DFT results

| compound | symmetry | system | functional | average nearest-neighbor distance [Å] | extent of the slab's atomic coordinates along the surface normal [Å] | separation of the closest pair of atoms [Å] |
|---|---|---|---|---|---|---|
| NiAuSn6 | R-3 | (10-10) surface, 3.7 Å film | DFT-r2SCAN | 2.618 | 2.819 | 2.485 |
| monoclinic Ca4IrPt(0 0 1) surface | No. 15 | slab thickness = 5.2 Å | DFT-r2SCAN | 2.781 | 3.220 | 2.666 |